Computed values

tetragonal Nb5Mn4Ru (P4/mmm), (110) face, 6.5-Å-thick slab | DFT (PBEsol) | mean nearest-neighbour distance: 2.564 Å | film thickness (nucleus to nucleus): 4.472 Å | minimum interatomic distance: 2.470 Å
CsNaHgTe2 (I-4m2), (100) surface, 7.1 Å film | HSE06 hybrid DFT | mean nearest-neighbour distance: 3.040 Å | film thickness (nucleus to nucleus): 5.955 Å | minimum interatomic distance: 2.749 Å